Calculated properties

Task: estimate the rev-vdW-DF2 result for an ordered monolayer of the carboxylic acid C19H38O2 (R-COOH → RCOO* + ½ H2, R = octadecyl) on bare Co(0001) (3.81 molecules per nm², 1 per cell) (remark: this kind of calculation missed its lab check).
Answer: height of the monolayer's topmost atom above that of the uncoated surface, excluding hydrogen atoms 18.5 Å

Task: estimate the DD-r²SCAN result for a substitutional Au impurity paired with interstitial Na in diamond cubic Si (total magnetic moment 1 μB for q = +1 and 0 μB for q = 0) (remark: the spin is unsure; from an extrapolated curve; such barriers missed their lab check, and real ones can be far lower).
Answer: classical hole capture barrier at charge 0 from the configuration coordinate diagram 0.07 eV

Task: estimate the DFT-r2SCAN result for chlorine interstitial in a-In₂O₃ (remark: a learned potential made the glass; not checked against measurements; a lower hop is often missed; one hop doesn't show how mobile it is).
Answer: standard deviation across sites of the lowest single-hop activation energy of Cl, charge -1 0.63 eV

Q: What does ωB97M-V//r²SCAN+rVV10 give for the ligand transfer F* + AlCl(CH3)2 → CH3* + AlFCl(CH3), which hands CH3 to a top Zn atom (originally bonded to 5 F; already with 1 CH3 in place of as many F) on ZnF₂(110) (1.65 nm^2 surface supercell) (remark: not checked against measurements)?
A: The energy of adsorption before the reaction step (negative if bound) is -2.14 eV and the reaction energy before product desorption, relative to the separated reactants is -1.23 eV.

Q: What does harmonic transition-state theory on RPBE//rev-vdW-DF2 give for the surface reaction Al(CH₃)₂Cl₂_ads → Al(CH₃)Cl₂_ads + CH₃_ads on NiAl(100), Al termination (remark: the barrier may be too low, as DFT didn't follow the whole path)?
A: The log10(kf/s⁻¹) at 200 °C is 4.6, the log10(kf/s⁻¹) at 300 °C is 5.6, the log10(kf/s⁻¹) at 400 °C is 6.3 and the log₁₀(k_−1/s⁻¹), reverse step, per site with θ = 1 for each reacting adsorbate, T = 300 °C is -2.1.

Q: What does r²SCAN+rVV10 give for the reaction O-SiH2(NEt2)* + O → O-SiH2(NEtCHMe)* + OH (hydrogen abstraction by a radical; following O-H* + SiH2(NEt2)2 → O-SiH2(NEt2)* + HNEt2; the grafted Si is bonded to one O of the surface) on α-cristobalite SiO2(101) with 4.9 single silanols per nm² (1.63 nm² cell) (remark: not checked against measurements)?
A: The reaction energy with reactants and products at infinite separation is -0.55 eV.

Task: estimate the RPBE on rescaled r²SCAN geometries result for the Pt-N complex (substitutional Pt and off-center substitutional N on two Ni sites) in nickel silicide NiSi (No. 62) (MnP-type structure, 96-site supercell, pair separation 3.27 Å, ideal site separation 2.69 Å, 1 shared host neighbour(s), N coordinated by 3 Si and 1 Ni) (remark: not checked against measurements; may include binding to the vacancy beside N).
Answer: Eb (positive if bound) -0.071 eV

Task: estimate the r²SCAN+rVV10 result for a surface Si atom (bonded to Si and 2 Ge, and to Cl of the adsorbate; 0.5 Å below the adsorbate-free surface's top heavy atom) beside reacted Si2Cl6 (split into Cl5Si2 (on Ge) and Cl (on Si)) on clean Si₀.₅Ge₀.₅(100)-p(2×2) with buckled dimers (surface concentration Γ = 0.82 nm⁻²) (remark: one random arrangement of the alloy; other products may be lower).
Answer: length of the Si–Si bond 2.35 Å, minimum Si–Ge bond length 2.40 Å, maximum bond distance r_max(Si–Ge) 2.45 Å and Si–Cl(ads) bond length 2.08 Å

Task: estimate the B3LYP-D4/C-PCM with 12 explicit outer waters result for [TiF₄(OH)(H₂O)]²⁻(aq) (octahedrally coordinated, doublet spin state).
Answer: av. Ti–F bond distance 1.984 Å, average Ti–OH bond length 2.007 Å, d_avg(Ti–OH₂) 2.293 Å, number of H-bonds donated to outer-shell waters 3 and number of solute–outer water hydrogen bonds with the solute as acceptor 9

Task: estimate the DFT-r2SCAN result for Co diffusing by the vacancy mechanism in hafnium boride HfB₂ (No. 191) (on the Hf sublattice, in a pair with one Hf vacancy) (remark: not checked against measurements; an upper bound; activation energies built on it missed their lab check).
Answer: barrier to migration parallel to the (001) plane 4.72 eV and peak energy of the highest impurity–vacancy exchange step, measured from the most strongly bound impurity–vacancy pair 1.26 eV

Q: What does PBEsol on HSE06 geometries give for substitutional Fe on the Ga site paired with a N interstitial in wurtzite GaN (No. 186) (charge +1, spin 5/2, about C1 symmetry, nucleus: Ga with 4 N at 1.89 to 1.91 Å, 3.63 Å from the atom with the most spin) (remark: a state with opposed spins is lower; not HSE06's ground state; the isotropic part lacks core polarization)?
A: The ⁶⁹Ga isotropic hyperfine coupling is -6.74 MHz and the ⁶⁹Ga anisotropic hyperfine parameter b (A∥ = a + 2b) is -0.46 MHz.

Task: estimate the transition-state theory on r²SCAN+rVV10 result for the reaction AlCl3 → AlCl2* + Cl* (dissociative adsorption) on bare Pt(111) (1.07 nm² cell) (remark: this method missed its lab check on barriers; its electronic state is in doubt).
Answer: log10(k/s⁻¹) from the adsorbed state at 100 °C 8.1, log10(k/s⁻¹) from the adsorbed state at 200 °C 9.1, log10(k/s⁻¹) from the adsorbed state at 300 °C 9.8 and log10(k/s⁻¹) from the adsorbed state at 400 °C 10.3

Q: What does harmonic transition-state theory on r²SCAN+rVV10//rev-vdW-DF2 give for the surface reaction CH₂CHCH* → CHCHCH* + H* on nickel-terminated δ-Ni₂Si(100) (axes b < a < c) precovered with 15.3 silicon atoms/nm² (cell cross-section 1.05 nm^2) (remark: the same calculation in rev-vdW-DF2 missed its lab check on clean surfaces' barriers; the surface itself rearranges)?
A: The log10(kf/s⁻¹) at 200 °C is -2.9, the log10(kf/s⁻¹) at 300 °C is 0.1 and the log10(kf/s⁻¹) at 400 °C is 2.2.

Q: What does RPBE//r²SCAN+rVV10 give for the removal of one surface atom as Au(g) on initially bare Au(100), after adsorbing 11.9 S per nm² (1.34 nm² cell) (remark: not checked against measurements; a rebuilt layer, which a real surface needn't reach; an upper bound)?
A: The energy required for removal at the least strongly held site found, any ligands being taken from the surface is 3.20 eV.

Task: estimate the LAK ΔSCF on r²SCAN geometries result for an O atom (of a hydroxyl; neighbours Ga at 1.93 Å (which has 5 O), Zn at 2.04 Å (5 O); H at 0.984 Å; 0.98 Å from the defect) at interstitial H (charge -1; as a hydroxyl; nearest metals Zn at 2.6 Å, Ga at 2.6 Å, Zn at 2.7 Å, Zn at 2.8 Å and Ga at 2.9 Å) in a-GaZnO (Ga:Zn = 1:1) (remark: a learned potential made the glass; metals trap two of the electrons; without the cell's charged background, about 0.2 eV higher per unit of positive charge).
Answer: O 1s core-level binding energy shift relative to the O average in the defect-free film 0.25 eV

Task: estimate the r²SCAN-D4//ωB97X-D3(BJ) result for the gas-phase reaction of NiCl₂ with CH₃CH₂I giving the oxidative-addition product Ni(C₂H₅)Cl₂I (remark: the same calculation in ωB97M-V missed its lab check on transition metals' reaction enthalpies; spin-contaminated; a ground state's spin is unsure; a species has a lower, rearranged form).
Answer: H(products) − H(reactants) at 298 K 34.3 kJ mol⁻¹

Task: estimate the r²SCAN + T-matrix and Boltzmann transport result for interstitial Cr in 3C-SiC (net charge: +1, unpaired electrons: 5, free-carrier scattering omitted) (remark: this method missed its lab check on dopants that give free carriers; the defect's scattering is probably a little low; leaves out scattering by the defect's spin or reorientation; may not be converged in the phonon mesh).
Answer: κph (T = 300 K, n_def = 1 × 10¹⁷ cm⁻³) 503 W/m-K, 300 K lattice thermal conductivity at a defect density of 1E18 cm-3 490 W/m-K, lattice thermal conductivity at 300 K for a defect concentration of 1 × 10¹⁹ cm⁻³ 402 W/m-K and phononic thermal conductivity at 300 K with 1 × 10²⁰ defects per cubic centimeter 222 W/m-K

Q: What does binary-encounter-Bethe (BEB) theory on G0W0 levels//ωB97X-D3(BJ) give for gaseous As(CF3)3 (name: tris(trifluoromethyl)arsine) (remark: not checked against measurements)?
A: The energy of the electron-impact ionisation cross-section maximum is 112 eV.

Task: estimate the DFT-r2SCAN result for an O atom (bonded to 2 In and 2 Zn; 3.70 Å from the defect) at an O vacancy holding one H (charge -1; as H on metal; the missing O was bonded to 1 In and 3 Zn; nearest metals Zn at 1.9 Å, Zn at 2.1 Å, Zn at 2.1 Å, In at 2.2 Å and Zn at 3.1 Å) in a-InZnO (In:Zn = 1:3) (remark: such values missed their lab check; a learned potential made the glass; it may ionize in a larger cell; metals trap two of the electrons, and in HSE06 such forms are almost never as stable as charge +1).
Answer: ¹⁷O C_Q 2.80 MHz and EFG tensor asymmetry 0.42

Q: What does binary-encounter-Bethe (BEB) theory on Hartree-Fock orbitals with an ωB97M-V threshold give for gaseous S(OMe)2 (name: dimethoxosulfur) (remark: this method missed its lab check)?
A: The maximum total electron ionization cross section σ_max is 11.6 Å².

Task: estimate the DFT-HSE06 result for S on Zn's site in zinc-blende ZnS (F-43m) (net spin 1 μB at charge +1 and 0 μB at charge 0).
Answer: mass-weighted displacement ΔQ between charge states +1 and 0 4.22 amu^½ Å and maximum displacement of any atom between the q = +1 and q = 0 geometries 0.59 Å

Q: What does ωB97M-V/SMD//B3LYP-D4 give for SiH₂(OH)-H (solvent: water) (initial state, bond at the dash not yet attacked)?
A: The Si(central)–H(leaving) Wiberg index is 0.91, the central Si atomic charge (IAO) is 1.05 e, the IAO atomic charge on the departing H atom is -0.19 e, the highest occupied molecular orbital (HOMO) energy is -11.033 eV and the LUMO energy (may be a diffuse state) is 0.998 eV.

Task: estimate the ωB97X-D3(BJ) result for the gas-phase protolysis Al(CH3)2Cl + HBr → Al(CH3)BrCl + CH4.
Answer: r(Al–Br) for the bond formed in the first product 2.24 Å, Mayer bond order of the new Al-Br bond in the first product 1.20, Hirshfeld atomic charge of aluminum in product 1 0.53 e, H-C distance (new bond, second product) 1.10 Å and Mayer's bond order for the new hydrogen-carbon bond in the second-listed product 1.00

Task: estimate the HSE06 on r²SCAN+rVV10 geometries result for Sr-site-substituted SrTiO₃ in the perovskite structure (6 Pb per 8 f.u.) (SQS, no configurational averaging, zero stress, space group: P4mm) (remark: not checked against measurements).
Answer: theoretical band gap 2.86 eV

Q: What does DFT-r2SCAN give for an ordered alloy with Ru substituting for 1 of 16 Cu atoms in Cu (No. 225) (neutral Im-3m Cu₁₅Ru cell, [110] uniaxial tensile loading, all other stresses relaxed to zero) (remark: run without spin, though a magnetic state lies lower at the highest stress)?
A: The elastic strain energy per atom under a tensile strain of 1% is 0.5 meV atom⁻¹, the elastic strain energy per atom under a tensile strain of 2.5% is 3.0 meV atom⁻¹, the elastic strain energy per atom under a tensile strain of 5% is 10.3 meV atom⁻¹, the elastic strain energy per atom under a tensile strain of 6.2% is 14.6 meV atom⁻¹, the elastic strain energy per atom under a tensile strain of 6.8% is 16.7 meV atom⁻¹ and the elastic strain energy per atom under a tensile strain of 7.5% is 19.1 meV atom⁻¹.

Task: estimate the r²SCAN+rVV10 result for a Cl atom (bonded to 3 Ru of the surface; one of 2 alike) of reacted WCl6 (split into Cl4W (on O and Ru) and 2 × Cl (on Ru)) on Ru(0001), with a quarter layer of O in hcp hollows (2×2) (coverage 0.99 per nm²) (remark: other products may be lower).
Answer: distance from Cl to the nearest surface Ru atom 2.45 Å, longest adsorbate–surface Cl–Ru bond 2.55 Å and Δz above the uppermost heavy atom of the adsorbate-free surface 0.8 Å

Task: estimate the DFT-r2SCAN result for the recoil ejection of O from the surface of monolayer of MoS2, then modified (S replaced by 2 O: 2.9 per nm²) (kick along the outward normal to the O atom, which has 1 O-Mo bond to the surface and is outermost, 1.40 nm² cell at 0 K) (remark: not checked against measurements).
Answer: single-point removal energy of neutral O with no geometry optimization 6.32 eV

Q: What does DFT-r2SCAN give for the Cl-O pair (Cl off-centre on a vacant Ir site and O off-centre on a vacant Ir site) in Ir (Fm-3m) (108-site supercell, 2.48 Å apart, on lattice sites 2.72 Å apart, sharing no host neighbours, Cl beside 3 Ir, O beside 3 Ir) (remark: this method missed its lab check on indium's pairs in Cu and Ag; may include binding to the vacancies beside the guests; the interaction reaches far, so further shells and periodic images may matter)?
A: The Eb (positive if bound) is 1.502 eV.

Q: What does HISS give for an As vacancy near the interface of pseudomorphic Al0.25Ga0.75As on GaAs(001) (3.5 Å into the GaAs from interface 1, at a site bonded to 4 Ga) (remark: one site in one model; a metastable level in HSE06; the defect moves or rebonds away from this site; not converged with the cell's size; the same calculation in HSE06 missed its lab check)?
A: The energy of the -1/-2 transition level relative to the valence-band edge of GaAs is 1.26 eV and the energy of the -2/-3 transition level relative to the valence-band edge of GaAs is 0.81 eV.

Q: What does DFT-r2SCAN give for Zn₂SnO₄ (P₄₁₂₂) doped with Cl on 1.56% of the O sites (7.7×10²⁰ cm⁻³) (periodic array of neutral dopants, site beside 3 Zn and 1 Sn, at the undoped r2SCAN lattice, no spin-orbit coupling) (remark: not checked against measurements)?
A: The n/ND is 1.

Q: What does optB88-vdW//rev-vdW-DF2 give for the reaction Rh(EtCp)(cod)* + O* → Rh(cyclo[CH2CH2CHCHCH2CHCHCH])(EtCp)* + OH* on Rh(100) (cod: 1,5-cyclooctadiene) (remark: this method puts whole depositions too far uphill; an adsorbed state has a lower form, perhaps behind a barrier; a bond is so stretched that an adsorbate may be little more than its pieces)?
A: The energy of reaction with all species adsorbed separately is -1.82 eV.

Task: estimate the r²SCAN molecular dynamics result for one impact of a neutral 25 eV Ar atom on (110) face of tungsten, initially clean, with 14.2 F per nm² added (θ = 0°, impact point 0.1 Å from the topmost atom, F, trajectory 0.08 Å from F sitting 1.6 Å above the top and 1.37 Å from top-level W, T = 0 K, depth measured downward from the host's top atom, negative above it) (remark: one trajectory, not a mean).
Answer: net potential-energy increase ΔEp after 1.2 fs -0.01 eV, net potential-energy increase ΔEp after 7.1 fs 0.14 eV, net potential-energy increase ΔEp after 13 fs 1.97 eV, net potential-energy increase ΔEp after 20.5 fs 10.23 eV, net potential-energy increase ΔEp after 21.8 fs 10.82 eV and net potential-energy increase ΔEp after 48.7 fs 5.73 eV